r²SCAN gives monoclinic Sc4AsTe4 (C2/m) an atomic volume of 27 Å³ per atom.

HISS predicts that tetragonal ordered ScP0.5Sb0.5 (P4/mmm) has an atomic volume of 22 Å³ per atom.

PBEsol predicts that Au3Al3Se5S (Cm) has an atomic volume of 22 Å³ per atom.

PET-OMat-S (machine-learned potential) predicts that CaLi4AsP (P2/m) has an atomic volume of 17 Å³ per atom.

rVV10 predicts that trigonal RhNi3Se8 (P-3m1) has an atomic volume of 19 Å³ per atom.

r²SCAN gives trigonal palladium metaarsenate (P-31m) an atomic volume of 11 Å³ per atom.

PET-OMAD-S (machine-learned potential) gives orthorhombic ordered PbTe0.875Se0.125 (Fmm2) an atomic volume of 33 Å³ per atom.

BEEF-vdW predicts that cubic W6PtAl (Pm-3) has an atomic volume of 16 Å³ per atom.

PBEsol predicts that tetragonal TiTa2 (I4/mmm) has an atomic volume of 17 Å³ per atom.

r²SCAN predicts that monoclinic Sc2Hf2Ir3 (C2/m) has an atomic volume of 19 Å³ per atom.

PBEsol predicts that trigonal La6RhCo2 (P-31m) has an atomic volume of 30 Å³ per atom.

LDA gives monoclinic PbMgSnSe3 (C2) an atomic volume of 25 Å³ per atom.